RbYbInTe3 [Cmcm]
functional: r2SCAN+rVV10
plasma frequency: 1.17 eV
rms Fermi velocity: 1.71 ×10⁵ m/s
resistivity times mean free path: 121 ×10⁻¹⁶ Ω m²
lowest plasma frequency: 0.18 eV
highest plasma frequency: 1.79 eV
resistivity times mean free path along best axis: 52.0 ×10⁻¹⁶ Ω m²

Ca2Pt4Ga3Al [P-4m2]
functional: r²SCAN
plasma frequency: 4.14 eV
rms Fermi velocity: 5.38 ×10⁵ m/s
resistivity times mean free path: 16.2 ×10⁻¹⁶ Ω m²
lowest plasma frequency: 3.29 eV
highest plasma frequency: 4.50 eV
resistivity times mean free path along best axis: 13.6 ×10⁻¹⁶ Ω m²

Zr2CoCuSn2 [P3m1]
functional: r²SCAN
plasma frequency: 0.71 eV
rms Fermi velocity: 2.20 ×10⁵ m/s
resistivity times mean free path: 278 ×10⁻¹⁶ Ω m²
lowest plasma frequency: 0.45 eV
highest plasma frequency: 0.81 eV
resistivity times mean free path along best axis: 235 ×10⁻¹⁶ Ω m²

Zr2Zn2C [R-3m]
functional: r²SCAN
plasma frequency: 3.52 eV
rms Fermi velocity: 5.23 ×10⁵ m/s
resistivity times mean free path: 21.8 ×10⁻¹⁶ Ω m²
lowest plasma frequency: 3.01 eV
highest plasma frequency: 3.75 eV
resistivity times mean free path along best axis: 19.6 ×10⁻¹⁶ Ω m²

Mg2Rh5B3 [P4/mbm]
functional: r²SCAN
plasma frequency: 4.13 eV
rms Fermi velocity: 5.45 ×10⁵ m/s
resistivity times mean free path: 17.1 ×10⁻¹⁶ Ω m²
lowest plasma frequency: 3.56 eV
highest plasma frequency: 5.09 eV
resistivity times mean free path along best axis: 11.7 ×10⁻¹⁶ Ω m²

Ti2Bi [I4/mmm]
functional: r²SCAN
plasma frequency: 2.70 eV
rms Fermi velocity: 3.47 ×10⁵ m/s
resistivity times mean free path: 25.4 ×10⁻¹⁶ Ω m²
lowest plasma frequency: 1.07 eV
highest plasma frequency: 3.22 eV
resistivity times mean free path along best axis: 18.2 ×10⁻¹⁶ Ω m²

Sc5Sn3 [P6_3/mcm]
functional: r²SCAN
plasma frequency: 1.65 eV
rms Fermi velocity: 1.94 ×10⁵ m/s
resistivity times mean free path: 37.0 ×10⁻¹⁶ Ω m²
lowest plasma frequency: 1.64 eV
highest plasma frequency: 1.66 eV
resistivity times mean free path along best axis: 32.6 ×10⁻¹⁶ Ω m²

FeRh2Al8 [Immm]
functional: r²SCAN
plasma frequency: 3.06 eV
rms Fermi velocity: 5.53 ×10⁵ m/s
resistivity times mean free path: 31.5 ×10⁻¹⁶ Ω m²
lowest plasma frequency: 2.42 eV
highest plasma frequency: 4.02 eV
resistivity times mean free path along best axis: 19.9 ×10⁻¹⁶ Ω m²

TiAgIn2 [P4/mmm]
functional: r²SCAN
plasma frequency: 3.25 eV
rms Fermi velocity: 4.87 ×10⁵ m/s
resistivity times mean free path: 24.4 ×10⁻¹⁶ Ω m²
lowest plasma frequency: 2.90 eV
highest plasma frequency: 3.86 eV
resistivity times mean free path along best axis: 18.0 ×10⁻¹⁶ Ω m²

Ba2PtInO6 [Fm-3m]
functional: r²SCAN
plasma frequency: 1.49 eV
rms Fermi velocity: 1.56 ×10⁵ m/s
resistivity times mean free path: 36.1 ×10⁻¹⁶ Ω m²
spin polarisation of current: -100 %

Rh2ZnGa [P4/mmm]
functional: r²SCAN
plasma frequency: 5.96 eV
rms Fermi velocity: 8.19 ×10⁵ m/s
resistivity times mean free path: 12.0 ×10⁻¹⁶ Ω m²
lowest plasma frequency: 5.73 eV
highest plasma frequency: 6.08 eV
resistivity times mean free path along best axis: 11.6 ×10⁻¹⁶ Ω m²

LaHfTiIr2 [I-4m2]
functional: r²SCAN
plasma frequency: 3.43 eV
rms Fermi velocity: 3.28 ×10⁵ m/s
resistivity times mean free path: 14.7 ×10⁻¹⁶ Ω m²
lowest plasma frequency: 2.93 eV
highest plasma frequency: 3.66 eV
resistivity times mean free path along best axis: 13.1 ×10⁻¹⁶ Ω m²